DFT results

formula & system & theory & remark & ΔH(298 K) relative to separated reactants [kJ mol⁻¹] \\
\hline
the reactant complex of the gas-phase insertion RuF5 + SiCl2 → Ru(SiCl2F)F4 & quartet & PW6B95-D3(BJ)//ωB97X-D3(BJ) & not checked against measurements & -157.6 \\